Simulation summary

| Formula | Space group | System | Functional | Result |
|---|---|---|---|---|
| NbMo3Se4Te4 | P3m1 | iodine substitutional on tellurium (site 2 of 4), 6.25% I | r2SCAN | electronic DOS in a window of about ±0.4 eV centered on the Fermi energy 0.239 states/eV per atom |
| TaNb3C4 | Pm-3m | - | WC | electronic DOS in a window of about ±0.4 eV centered on the Fermi energy 0.349 states/eV per atom |
| LaCrFeP2 | I-4m2 | nickel substitutional on iron, 1 in 5 | r²SCAN+rVV10 | electronic DOS in a window of about ±0.4 eV centered on the Fermi energy 0.491 states/eV per atom; DOS spin polarization near EF -7.02 %; cell spin magnetic moment 16.96 μB; largest local magnetic moment (spin contribution) 2.009 μB |
| SrPt2ZnIn | I-4m2 | neutral Pt vacancy, 25-atom cell | HSE12s | electronic DOS in a window of about ±0.4 eV centered on the Fermi energy 0.374 states/eV per atom |
| Mg2YAg | Cmcm | neutral oxygen in an interstitial position, 32-atom cell | HISS | electronic DOS in a window of about ±0.4 eV centered on the Fermi energy 0.456 states/eV per atom |
| In2Sb2SeTe5 | Cm | neutral interstitial indium, 30-atom cell | SOGGA | electronic DOS in a window of about ±0.4 eV centered on the Fermi energy 0.314 states/eV per atom |
| SrGe3 | I4/mmm | - | PBEsol | electronic DOS in a window of about ±0.4 eV centered on the Fermi energy 0.405 states/eV per atom |
| Sb3Se4 | R-3m | neutral vacant selenium site (6-fold site), 49-atom cell | HSE06+D3(BJ) | electronic DOS in a window of about ±0.4 eV centered on the Fermi energy 0.205 states/eV per atom |